Computed values

rev-vdW-DF2 with HSE06 band edges run on zinc blende Ge0.5Si0.5 in No. 216, iron on the germanium site (Fe_Ge), μ_i = μ_i(pure element) for every species (remark: not checked against measurements) finished: formation energy with Fermi level in mid gap = 1.61 eV, most stable charge with Fermi level in mid gap = 0.00 e
rev-vdW-DF2 with HSE06 band edges run on cuprite (cuprous oxide), arsenic on the copper site (As_Cu), μ_i = μ_i(pure element) for every species (remark: not checked against measurements) finished: formation energy with Fermi level in mid gap = 1.22 eV, most stable charge with Fermi level in mid gap = -1 e
HSE06 run on Zn2SnO4 (zinc orthostannate) in No. 91, aluminum on the zinc site (Al_Zn), substitutional 4a site bonded to 6 O, mean bond length at the site 2.13 Å, atoms exchanged with the pure elemental phases (remark: not checked against measurements) finished: formation energy with Fermi level in mid gap = -4.77 eV, most stable charge with Fermi level in mid gap = 1 e, formation energy with Fermi level at valence band top (charge +1) = -6.44 eV
rev-vdW-DF2 with HSE06 band edges run on 2H-molybdenum disulfide in No. 194, aluminum interstitial (Al_i), μ_i = μ_i(pure element) for every species (remark: a lower state may be missing; not checked against measurements) finished: formation energy with Fermi level in mid gap = 1.11 eV, most stable charge with Fermi level in mid gap = 1 e
r2SCAN with HSE06 band edges run on ordered Ge0.25Si0.75 in No. 115, antimony on the germanium site (Sb_Ge), ordered structure, atoms exchanged with the bulk elements (remark: not checked against measurements) finished: formation energy with Fermi level in mid gap = 0.66 eV, most stable charge with Fermi level in mid gap = 1 e
r2SCAN+rVV10 with HSE06 band edges run on zinc-blende InP in F-43m, interstitial Si, with the pure elements as reservoirs (remark: a lower state may be missing; not checked against measurements) finished: formation energy with Fermi level in mid gap = 2.88 eV, most stable charge with Fermi level in mid gap = 2 e
rev-vdW-DF2 with HSE06 band edges run on monoclinic ZrO2 in P21/c, interstitial Al, with the pure elements as reservoirs (remark: a lower state may be missing; not checked against measurements) finished: formation energy with Fermi level in mid gap = -1.18 eV, most stable charge with Fermi level in mid gap = 3 e
r2SCAN with HSE06 band edges run on B-tantalum pentoxide in No. 15, tungsten on the tantalum site (W_Ta), μ_i = μ_i(pure element) for every species (remark: not checked against measurements) finished: formation energy with Fermi level in mid gap = 2.22 eV, most stable charge with Fermi level in mid gap = 1 e
HSE06 run on wurtzite CdSe in P63mc, H on Se's site, with the pure elements as reservoirs (remark: not checked against measurements) finished: formation energy with Fermi level in mid gap = 2.19 eV, most stable charge with Fermi level in mid gap = 1 e, formation energy with Fermi level at valence band top (charge +1) = 1.40 eV
rev-vdW-DF2 with HSE06 band edges run on ordered Hf0.5Zr0.5O2 in No. 65, sulfur on the oxygen site (S_O), Wyckoff site 4j, coordinated by 2 Hf and 1 Zr at an average distance of 2.10 Å, chemical potentials of the pure elements (remark: not checked against measurements) finished: formation energy with Fermi level in mid gap = 4.62 eV, most stable charge with Fermi level in mid gap = 0.00 e
rev-vdW-DF2 with HSE06 band edges run on HfO2 (hafnium oxide) in No. 137, calcium on the hafnium site (Ca_Hf), μ_i = μ_i(pure element) for every species (remark: not checked against measurements) finished: formation energy with Fermi level in mid gap = 2.14 eV, most stable charge with Fermi level in mid gap = -2 e
r2SCAN with HSE06 band edges run on 3C-silicon carbide, hafnium on the carbon site (Hf_C), μ_i = μ_i(pure element) for every species (remark: not converged with the cell's size; not checked against measurements) finished: formation energy with Fermi level in mid gap = 8.15 eV, most stable charge with Fermi level in mid gap = 2 e